Calculated properties

Q: What does LDA give for tetragonal Ba₃Pb₂ [No. 96]?
A: The volume is 38.0 Å³/atom.